We ran DFT-PBEsol on TiVO4 in No. 29 and found that its arithmetic mean of the Voigt and Reuss shear moduli is 86.24 GPa, its E_VRH is 227.4 GPa, its largest single-site spin moment (m_max) is 0.791 μB and its ν_VRH is 0.319.
We ran bond-order (force field) on Cd3Zn2Te5 in No. 119 and found that its arithmetic mean of the Voigt and Reuss shear moduli is 19.79 GPa, its E_VRH is 51.69 GPa, its single-crystal elastic constant C11 is 69.52 GPa, its single-crystal elastic constant C12 is 28.11 GPa, its single-crystal elastic constant C13 is 35.72 GPa and its single-crystal elastic constant C33 is 60.78 GPa.